Calculated properties

Compound	Symmetry	System	Theory	Remark	Result
wurtzite GaN	-	Fe(Ga)-Li(i) pair, charge +1, spin 5/2, about Cs symmetry, nucleus: N with 3 Ga at 1.94 to 1.95 Å and 1 Fe at 1.96 Å, 1.96 Å from the atom with the most spin, mean of 2 alike	HSE06	-	isotropic part of the nitrogen-14 hyperfine tensor 4.85 MHz; ¹⁴N anisotropic hyperfine constant b (A∥ = a + 2b) 1.01 MHz; CQ(¹⁴N) -0.73 MHz; asymmetry of the EFG tensor 0.10; N↑ − N↓ in the atom's Voronoi cell 0.169 electrons; l = 0 projected spin population in the atom's PAW sphere 0.009 electrons
sapphire (Al2O3)	-	Mg(Al)-N(O) pair, charge +3, spin 1/2, about C1 symmetry, nucleus: Mg with 5 O at 1.89 to 2.16 Å and 1 N at 2.11 Å, part of the defect, 2.11 Å from the atom with the most spin	r2SCAN on HSE06 geometries	the isotropic part lacks core polarization	²⁵Mg Fermi contact term a_iso 1.26 MHz; anisotropic ²⁵Mg hyperfine coupling constant b (A∥ = a + 2b) -0.63 MHz
monoclinic HfO2	P21/c	Mg on Hf's site next to N on O's site, charge 0, spin 1/2, on the O site with 3 Hf at a mean 2.08 Å, about C1 symmetry	DD-PBE0 on HSE06 geometries	-	summed spin population Σρ(Hf) 0.00 electrons; summed spin population Σρ(Mg) 0.01 electrons; summed spin population Σρ(N) 0.70 electrons; summed spin population Σρ(O) 0.28 electrons
amorphous In-Zn oxide (In:Zn = 5:1)	-	O atom (bonded to 3 In and 1 Zn; 3.21 Å from the defect) at an O vacancy (charge +2; the missing O was bonded to 3 In; nearest metals In at 2.3 Å, In at 2.5 Å, In at 2.8 Å, In at 3.2 Å and In at 3.2 Å)	HSE06 on r2SCAN geometries	such values missed their lab check; a learned potential made the glass	¹⁷O NMR quadrupolar coupling parameter C_Q -3.34 MHz
amorphous In-Ga oxide (In:Ga = 1:1)	-	O atom (bonded to 3 In and 1 Ga; 2.89 Å from the defect) at an O vacancy with one H 2.1 Å away (charge -1; as H on metal; the missing O was bonded to 2 In and 1 Ga; the metals nearest to the vacant site are Ga at 1.6 Å, In at 2.0 Å, In at 2.2 Å, In at 3.7 Å and Ga at 3.7 Å)	LAK on r2SCAN geometries	such values missed their lab check; a learned potential made the glass; it may ionize in a larger cell; metals trap two of the electrons, and in HSE06 such forms are almost never as stable as charge +1	¹⁷O NMR quadrupolar coupling parameter C_Q 1.58 MHz
aqueous-phase reaction of F⁻ with Si(SiH3)F2-SiH3 (Si cluster model) that breaks the Si-Si bond	-	1 extra explicit H2O, 1 M etchant, associative mechanism	r2SCAN-D4/SMD//B3LYP-D4	this method missed its lab check; no saddle was found, so a constrained structure stands in for it; in ωB97M-V/SMD it lies below a neighboring minimum, so is no barrier from that side; with so few waters the separated reactants lie too high, so the etchant seems too reactive	ΔG_TS1 relative to the sum of the isolated reactants (Si–F bond making, T = 25 °C) 24.0 kJ/mol; G(TS2) − G(separated reactants) for the Si–Si bond-breaking step at 25 °C 2.8 kJ/mol
amorphous HfSiO4	-	reaction Si-O + CH3OH → Si-OCH3 + H-O of one molecule with one Si-O bond, at one 1.62 Å bond picked for a low transition state, with the attacked Si bonded to 4 O, and the leaving O to 1 Si and 2 Hf at angles of 93° and 171° to the bond	r2SCAN+rVV10	a learned potential made the glass; other bonds change too	ΔE_ZPE (free gas + empty glass → pre-reactive complex) 0.13 eV
orthorhombic TiSi2	Cmcm	Sn(Ti) center, rich limits from the elemental reference phases or the onset of spontaneous vacancy formation, neglecting secondary compound phases	RPBE on r2SCAN geometries	not checked against measurements	Sn impurity formation energy in the Ti-rich limit, referenced to bulk Sn 5.56 eV; Sn impurity formation energy in the Si-rich limit, referenced to bulk Sn 4.18 eV
bare (100) face of diamond, reconstructed 2×1 with symmetric dimers	-	surface C atom (bonded to 3 C, and to C of the adsorbate; 0.1 Å above the adsorbate-free surface's top heavy atom) beside intact adsorbed acetic acid, coverage = 0.99/nm2	PBEsol ΔSCF on r2SCAN+rVV10 geometries	a lower magnetic state wasn't used; at best metastable, as a reacted form is lower	C 1s binding energy (referenced to the vacuum level of the adsorbate-free surface, calibrated to one measured line) 290.48 eV; C 1s binding energy shift relative to the substrate peak -0.59 eV
aqueous oxidation of the Ge-Si bond in Ge(OH)3-SiH3, a cluster model of SiGe, by peracetic acid with HF	-	nonconcerted oxidation, 3 additional explicit H₂O, 1 M preformed etchant complex	LC-ωPBE-D3(BJ)/SMD//B3LYP-D4	this method missed its lab check; in ωB97M-V/SMD it lies below a neighboring minimum, so is no barrier from that side	G(TS3, H transfer) − G(isolated reactants) at 25 °C 45.2 kJ/mol; Gibbs energy of the sixth transition state relative to the separated reactants, H transfer, 25 °C 13.0 kJ/mol
amorphous mixed oxide of indium, gallium and zinc in the atomic proportions 2:3:1	-	O atom (bonded to 1 Ga and 3 Zn; 3.02 Å from the defect) at interstitial H (charge -1; as a hydroxyl; nearest metals Zn at 2.3 Å, Zn at 2.4 Å, Ga at 2.5 Å, Ga at 2.6 Å and Zn at 2.7 Å)	LAK on r2SCAN geometries	such values missed their lab check; a learned potential made the glass; metals trap two of the electrons, and in HSE06 such forms are almost never as stable as charge +1	¹⁷O NMR quadrupolar coupling parameter C_Q -2.03 MHz
wet-etch step in which HCl in water breaks the In-O bond of the In2O3 cluster model InF2(H2O)-OIn(OH)2(H2O)	-	3 extra explicit H2O, [preassociated etchant] = 1 M, via initial coordination of the entering group to the metal	ωB97M-V/SMD//B3LYP-D4	this method missed its lab check; includes the metal's uptake of water; the metal may hold too few waters; forms with a further bridge, which can be much lower, were left out	ΔG_TS1 relative to the sum of the isolated reactants (In–Cl bond making, T = 25 °C) -91.6 kJ/mol; ΔG of the intermediate vs. separated reactants (bond intact, new ligand other than H2O on the metal, 25 °C) -138.1 kJ/mol; ΔG of TS2 vs. separated reactants (In–O cleavage, 25 °C) -99.2 kJ/mol; product-complex free energy at 25 °C, referenced to the free reactants -110.7 kJ/mol